Simulation summary

PBEsol on HSE06 geometries predicts that Al on La's site next to Zr on La's site in hexagonal La2O3 in P-3m1 (charge 0, spin 1/2, about Cs symmetry, nucleus: Zr with 5 O at 2.05 to 2.34 Å and 1 Al at 3.12 Å, part of the defect and with the most spin) (remark: this charge is never the stable one) has a net spin on the atom (in its Voronoi cell) of 0.389 electrons.
DFT-HSE06 predicts that the V_Si–P_Si pair in β-SiC (3C polytype, charge 0, spin 3/2, about Cs symmetry, nucleus: Si with 4 C at 1.84 to 1.90 Å, 1.84 Å from the atom with the most spin, mean of 2 alike) has a net spin on the atom (in its Voronoi cell) of 0.009 electrons, a net s spin on the atom (in its PAW sphere) of -0.003 electrons, a net p spin on the atom (in its PAW sphere) of -0.007 electrons and a net d spin on the atom (in its PAW sphere) of 0.011 electrons.
DFT-HSE06 gives the Cu_i–Sc_Hf pair in m-HfO2 (charge -1, spin 1/2, about C1 symmetry, nucleus: Sc with 7 O at 2.11 to 2.31 Å and 1 Cu at 2.58 Å, part of the defect, 2.58 Å from the atom with the most spin) (remark: this charge is never the stable one) a net spin on the atom (in its Voronoi cell) of 0.005 electrons and a net d spin on the atom (in its PAW sphere) of 0.005 electrons.
DD-PBE0 on HSE06 geometries predicts that the F_O–Al_Zr pair in HfZrO4 in Pc (polar orthorhombic phase, Hf and Zr in alternate (001) planes, charge -1, spin 1/2, on the O site with 1 Hf and 2 Zr at a mean 2.11 Å, about C1 symmetry, nucleus: Hf with 7 O at 2.05 to 2.25 Å, 3.44 Å from the atom with the most spin) has a net spin on the atom (in its Voronoi cell) of 0.017 electrons.
DFT-HSE06 predicts that Ag on Sn's site in rutile SnO2 in P42/mnm (charge -1, spin 1, about D2h symmetry, nucleus: Sn with 6 O at 2.02 to 2.08 Å, 3.71 Å from the atom with the most spin, mean of 4 alike) has a net spin on the atom (in its Voronoi cell) of 0.001 electrons, a net s spin on the atom (in its PAW sphere) of -0.001 electrons, a net d spin on the atom (in its PAW sphere) of 0.003 electrons and a net f spin on the atom (in its PAW sphere) of 0.001 electrons.
PBEsol on HSE06 geometries predicts that F on O's site next to a vacancy of Hf in HfSiO4 in I41/amd (charge 0, spin 1/2, about C1 symmetry, nucleus: Hf with 8 O at 2.11 to 2.27 Å, 4.59 Å from the atom with the most spin) (remark: this charge is never the stable one) has a net spin on the atom (in its Voronoi cell) of -0.001 electrons.
r2SCAN on HSE06 geometries gives the S_C–Ge_C pair in cubic diamond (C) (charge -1, spin 1/2, about Cs symmetry, nucleus: C with 3 C at 1.50 Å and 1 S at 1.97 Å, with the most spin) a net spin on the atom (in its Voronoi cell) of 0.316 electrons.
DFT-HSE06 predicts that a vanadium interstitial defect adjacent to a substitutional Au impurity in diamond cubic Si (charge +1, spin 1/2, about C2v symmetry, nucleus: Si with 3 Si at 2.33 to 2.36 Å and 1 Au at 2.40 Å, 4.65 Å from the atom with the most spin, mean of 2 alike) (remark: the ground state is unsure; may be spin-contaminated) has a net spin on the atom (in its Voronoi cell) of -0.191 electrons, a net s spin on the atom (in its PAW sphere) of -0.011 electrons, a net p spin on the atom (in its PAW sphere) of -0.070 electrons and a net d spin on the atom (in its PAW sphere) of -0.004 electrons.
PBEsol on HSE06 geometries gives Ir_i in beta-Si3N4 (charge 0, spin 1/2, about C1 symmetry, nucleus: Si with 4 N at 1.72 to 1.74 Å, 3.54 Å from the atom with the most spin) a net spin on the atom (in its Voronoi cell) of 0.011 electrons.
PBEsol on HSE06 geometries gives the Fe_Ga–F_O pair in β-Ga2O3 (charge +1, spin 5/2, on the O site with 3 Ga at a mean 1.91 Å and the Ga site with 6 O at a mean 2.00 Å, about C1 symmetry, nucleus: F with 2 Ga at 1.92 to 2.20 Å and 1 Fe at 2.19 Å, part of the defect, 2.19 Å from the atom with the most spin) a net spin on the atom (in its Voronoi cell) of 0.049 electrons.
DFT-HSE06 gives Ir_Zr in monoclinic ZrO2 (charge +3, spin 2, about C1 symmetry, nucleus: Zr with 7 O at 2.04 to 2.26 Å, 3.23 Å from the atom with the most spin) a net spin on the atom (in its Voronoi cell) of 0.000 electrons, a net s spin on the atom (in its PAW sphere) of 0.002 electrons, a net p spin on the atom (in its PAW sphere) of 0.001 electrons and a net d spin on the atom (in its PAW sphere) of -0.003 electrons.
DFT-HSE06 gives a vanadium-for-Y substitution in C-type Y2O3 (charge -1, spin 3/2, on the Y site with 6 O at a mean 2.28 Å, about S6 symmetry, nucleus: Y with 6 O at 2.23 to 2.33 Å, 3.45 Å from the atom with the most spin, mean of 6 alike) a net spin on the atom (in its Voronoi cell) of 0.001 electrons, a net d spin on the atom (in its PAW sphere) of 0.001 electrons and a net f spin on the atom (in its PAW sphere) of 0.001 electrons.
PBEsol on HSE06 geometries predicts that the Y_Al–Be_Al pair in wurtzite AlN (charge 0, spin 1/2, about C1 symmetry, nucleus: Y with 5 N at 2.13 to 2.87 Å, part of the defect, 2.19 Å from the atom with the most spin) has a net spin on the atom (in its Voronoi cell) of 0.052 electrons.
PBEsol on HSE06 geometries predicts that Fe on In's site in zinc-blende InP in F-43m (charge -1, spin 2, about D2d symmetry, nucleus: P with 4 In at 2.56 to 2.57 Å, 6.42 Å from the atom with the most spin, mean of 8 alike) (remark: a mean over unlike nuclei or directions; another electronic state than HSE06's) has a net spin on the atom (in its Voronoi cell) of 0.011 electrons.
r2SCAN on HSE06 geometries predicts that the Zn_Al–C_Al pair in alpha-Al2O3 in R-3c (charge -1, spin 1/2, about C1 symmetry, nucleus: C with 3 O at 1.36 to 1.40 Å, part of the defect and with the most spin) has a net spin on the atom (in its Voronoi cell) of 0.683 electrons.
DD-PBE0 on HSE06 geometries gives Co_i in diamond-cubic Ge in Fd-3m (at the measured lattice, charge +1, spin 1, about Td symmetry, nucleus: Ge with 4 Ge at 2.45 to 2.49 Å and 1 Co at 2.53 Å, 2.53 Å from the atom with the most spin, mean of 4 alike) a net spin on the atom (in its Voronoi cell) of 0.026 electrons.
PBEsol on HSE06 geometries gives Sc_Si in sinoite (Si2N2O) (charge +1, spin 1, about C1 symmetry, nucleus: Sc with 1 O at 1.85 Å and 4 N at 1.97 to 2.87 Å, part of the defect, 2.17 Å from the atom with the most spin) a net spin on the atom (in its Voronoi cell) of -0.006 electrons.